DFT results

When CsMgAgO2 (Cmme) is calculated with SevenNet-0 (machine-learned potential) (remark: without LO-TO splitting), the highest zone-center phonon frequency is 498 cm-1.
We ran DFT-HSE06 on La2PdSi3 (Pmm2) (+1% biaxial strain in the (001) plane) and found that its volume is 22.1 Å³/atom.
When B3N2P (C222) (at 1.5 GPa) is calculated with GFN1-xTB (tight binding), the volume is 7.8 Å³/atom.
We ran DFT (LDA) on Ti2Pt2PbSi (P-4m2) (remark: doubtful: it includes the strain energy of another functional's geometry) and found that its formation energy is -0.73 eV/atom.
When GeSi9 (I-4) is calculated with DFT-HSE06, the calculated band gap is 1.14 eV.
We ran SCAN on Ba3MgO (Pm-3m) (-2% biaxial strain in the (001) plane) and found that its volume is 34.5 Å³/atom.
We ran MACE-MPA-0 (machine-learned potential) on Sr2CaTe3 (P-3m1) and found that its volume is 36.2 Å³/atom.
When MgAuGaSe3 (Cm) is calculated with PET-MAD-S 1.6 (machine-learned potential), the volume is 25.2 Å³/atom.
When Hf2VS3Se3 (P3m1) is calculated with DFT-HSE06, the largest spin moment on one atom is 1.269 μB.
When In2S2Se (Immm) is calculated with DFT-PBEsol (remark: doubtful), the mean electronic relative permittivity is 12.18 and the long-wavelength refractive index (mean over directions) is 3.490.
We ran DFT-PBEsol on stannite Cu2ZnGeSe4 (-3.6% uniaxial strain along [100], other dimensions held) and found that its lowest optical phonon at the zone centre (negative if imaginary) is 52.39 cm⁻¹.
When NaInSe2 (P-3m1) (-3% biaxial strain in the (0001) plane) is calculated with DFT-r2SCAN, the energy relative to the unstrained cell is 16.98 meV/atom and the mean in-plane stress, positive in tension is -3.931 GPa.